{"compound": "β-Si3N4(0001) with F and NH coverages of 6.0 and 6.0 nm⁻²", "system": "etch step (*N)SiF3 + HCl(g) → *NH + SiClF3(g) (HCl breaking the last Si-N back bond; once the site has reacted with 2 HF), in-plane cell area of 1.50 nm²", "method": "r2SCAN+rVV10", "length of the new N-H bond in the product [Å]": 1.01}